When nickel (Fm-3m, no. 225) (under uniaxial tension along [100], all other stress components relaxed) is calculated with DFT (PBEsol) (remark: past the first instability in PBEsol), the volume change (at 45% tensile strain) is 25.4 %.
We ran DFT (r2SCAN) on germanium monotelluride (R3m, no. 160) (polar rhombohedral structure, in biaxial tension in (0001), equal strains in the plane, free along its normal) and found that its volume change (at 0.8% biaxial strain) is 0.7 % and its volume change (at 2% biaxial strain) is 1.9 %.
When an ordered alloy with yttrium at a site fraction x = 1/4 on the aluminum sublattice of aluminum nitride (P6$_3$mc, no. 186) (wurtzite-type, uncharged Al$_3$YN$_4$ cell in space group P3m1 with full (0001) monolayers of Y, [0001] tensile loading with all other stresses relaxed to zero) is calculated with DFT (r2SCAN) (remark: the cell distorts with no load, and only one orientation of that was followed; a plane has slipped, so the cell is no longer wurtzite), the volume change (at 13.8% tensile strain) is 11.1 %, the volume change (at 15% tensile strain) is 12.3 %, the volume change (at 16.2% tensile strain) is 13.8 % and the volume change (at 17.5% tensile strain) is 15.5 %.
When Au1 Sn1 (P6$_3$/mmc, no. 194) (NiAs-type, (10-10)[-12-10] shear, other stress components relaxed) is calculated with DFT (r2SCAN), the volume change (at 21% shear strain) is -0.4 %, the volume change (at 24.5% shear strain) is -0.4 % and the volume change (at 28% shear strain) is -0.4 %.
We ran DFT (r2SCAN) on ZnS (F-43m) (in tension along [110], other stresses relaxed) and found that its volume change (at 30% tensile strain) is 2.6 % and its volume change (at 32.5% tensile strain) is 1.8 %.
We ran DFT (r2SCAN) on tungsten carbide (P-6m2, no. 187) (WC prototype, tensile loading in the [0001] direction at a fixed negative pressure of magnitude 2 GPa, other stresses relaxed, stress and strain referenced to the hydrostatic state) and found that its volume change (at 1% tensile strain) is 0.7 %, its volume change (at 2.5% tensile strain) is 1.7 %, its volume change (at 5% tensile strain) is 3.4 %, its volume change (at 7.5% tensile strain) is 5.1 % and its volume change (at 10% tensile strain) is 6.8 %.
We ran DFT (r2SCAN) on Ti2N (P42/mnm) (anti-rutile-type structure, in tension along [001], other stresses relaxed) and found that its volume change (at 15% tensile strain) is 8.2 %, its volume change (at 17.5% tensile strain) is 9.5 %, its volume change (at 20% tensile strain) is 10.8 %, its volume change (at 22.5% tensile strain) is 12.0 %, its volume change (at 25% tensile strain) is 13.3 % and its volume change (at 27.5% tensile strain) is 14.3 %.
When gallium(II) sulfide (P6$_3$/mmc, no. 194) (β-GaS prototype, stretched along [0001] with all other strains free to relax) is calculated with r²SCAN+rVV10, the volume change (at 1% tensile strain) is 0.9 %, the volume change (at 1.75% tensile strain) is 1.6 %, the volume change (at 2.5% tensile strain) is 2.3 % and the volume change (at 3.8% tensile strain) is 3.4 %.